formula  symmetry  theory  formation energy [eV per atom]
SiHTe  R-3  DFT (r2SCAN)  -0.04
YPd3B2  P6/mmm, No. 191  DFT (r2SCAN)  -0.40
SmCo2Ge2  I4/mmm, No. 139  DFT-PBE  -0.60
Cs2Pt  P63/mmc, No. 194  DFT (r2SCAN)  -0.09